film of γ-Mg2GeO4 (110) on tetragonal tin dioxide (100) / r²SCAN+rVV10 with HSE06 band edges / Ev(film) - Ev(substrate) 0.185 eV / Ec(film) - Ec(substrate) 2.58 eV
Pna21 CdP2(100) on F-43m BN(110) / r²SCAN+rVV10 with HSE06 band edges / Ev(film) - Ev(substrate) 2.25 eV / Ec(film) - Ec(substrate) -1.42 eV
Fm-3m NaCl(100) on Fm-3m LiF(100), fit 2 / r²SCAN+rVV10 with HSE06 band edges / Ev(film) - Ev(substrate) 1.84 eV / Ec(film) - Ec(substrate) -3.33 eV
film of rhombohedral Ca2Pt3O8 (0001) on hexagonal tungsten disulfide (0001) / r²SCAN+rVV10 with HSE06 band edges / Ev(film) - Ev(substrate) -0.222 eV / Ec(film) - Ec(substrate) 1.24 eV